| compound | symmetry | method | result |
|---|---|---|---|
| InCu3Ca2Ge4 | P-4m2 | r²SCAN | Cu–Ge nearest-neighbor distance 2.37 angstrom; In–Ge nearest-neighbor distance 2.66 angstrom; Ca–Cu nearest-neighbor distance 3.15 angstrom |
| BiNi2As | Pbcm | r²SCAN | Ni–As nearest-neighbor distance 2.38 angstrom; Ni–Bi nearest-neighbor distance 2.67 angstrom |
| IrLiCs2Br6 | P-3m1 | r2SCAN+rVV10 | Ir–Br nearest-neighbor distance 2.51 angstrom; Li–Br nearest-neighbor distance 2.67 angstrom; Cs–Br nearest-neighbor distance 3.73 angstrom |
| PtIr2Cr | P4/mmm | r²SCAN | Cr–Ir nearest-neighbor distance 2.71 angstrom; Ir–Pt nearest-neighbor distance 2.71 angstrom |
| In5Sc4Ba | P4/mmm | r²SCAN | Sc–In nearest-neighbor distance 3.08 angstrom; Ba–In nearest-neighbor distance 3.64 angstrom |
| RbCuZnF6 | Imma | r²SCAN | Cu–F nearest-neighbor distance 1.88 angstrom; Zn–F nearest-neighbor distance 1.96 angstrom; Rb–F nearest-neighbor distance 2.96 angstrom |
| AlNbNi2 | P63/mmc | r²SCAN | Ni–Al nearest-neighbor distance 2.41 angstrom; Ni–Nb nearest-neighbor distance 2.57 angstrom |
| La12Si5Bi | Immm | r²SCAN | Si–Si nearest-neighbor distance 2.39 angstrom; La–Si nearest-neighbor distance 3.06 angstrom; La–Bi nearest-neighbor distance 3.51 angstrom |
| CaLa2Y | R3m | r²SCAN | La–Y nearest-neighbor distance 3.67 angstrom; Ca–Ca nearest-neighbor distance 3.78 angstrom |
| triiron silicide | P63/mmc | r²SCAN | Fe–Fe nearest-neighbor distance 2.49 angstrom; Fe–Si nearest-neighbor distance 2.52 angstrom |
| ZrBa3S5 | I4/mcm | r2SCAN+rVV10 | Zr–S nearest-neighbor distance 2.37 angstrom; Ba–S nearest-neighbor distance 3.06 angstrom |
| PdZr3N | Cmcm | r²SCAN | Zr–N nearest-neighbor distance 2.27 angstrom; Zr–Pd nearest-neighbor distance 2.79 angstrom |